Computed values

Within DFT-HSE06, IrPdCuGa intermetallic (space group F4̄3m) (at a pressure of 10 GPa) is found to have a density of states within about 0.2 eV of the Fermi level of 0.247 states/eV per atom and a mean Fermi velocity of 7.679 10⁵ m/s.
Within r2SCANh, Fr₂MoOI₅ (space group I4mm) (under uniaxial strain of -3% in the [110] direction) (remark: not the ground state) is found to have a volume of 43.8 Å³/atom.